Computed values

tetragonal MnFe₂ZnN in P4/mmm, No. 123, (110) biaxial strain, ε = -1%; DFT (LDA); density of states within about 0.2 eV of the Fermi level 0.991 states/eV per atom; spin polarisation near the Fermi level -11.40 %; largest spin moment on one atom 2.201 μB
orthorhombic InGa₃Al₂N₆ in Pmm2, No. 25; DD-r2SCANH; calculated band gap 3.22 eV